Calculated properties

PET-OMat-S (machine-learned potential) gives Fe3PdN (space group Pm-3m) a mean atomic volume of 11.6 Å^3/atom.